DFT results

1. MnFeNi2 (No. 47): optB88-vdW density of states within about 0.2 eV of the Fermi level 0.893 states/eV per atom, mean Fermi velocity 3.017 10⁵ m/s, spin polarisation near the Fermi level -44.51 %, largest spin moment on one atom 3.334 μB
2. 1T-TaS2 (P-3m1): r²SCAN+rVV10 density of states within about 0.2 eV of the Fermi level 0.450 states/eV per atom, mean Fermi velocity 5.785 10⁵ m/s
3. PdNi, thin (100)-oriented layer, ~13 Å thick ({111} of the parent cubic lattice), outermost Pd replaced by Au: DFT-PBEsol density of states within about 0.2 eV of the Fermi level 1.450 states/eV per atom, spin polarisation near the Fermi level -74.15 %, largest spin moment on one atom 0.792 μB
4. alpha-Pt2Si: DFT-PBEsol density of states within about 0.2 eV of the Fermi level 0.249 states/eV per atom, mean Fermi velocity 10.55 10⁵ m/s